Computed values

Ba₂YGaS₅ (P-1)
functional: r²SCAN+rVV10
convex hull distance ΔE_hull: 0.0 meV/atom
atomization energy per atom: 5.11 eV atom⁻¹
density: 4.20 g/cm3

Sr₂Rh₄ZnAs₃ (P-4m2)
functional: DFT-r2SCAN
energy of the highest-frequency phonon mode: 29 meV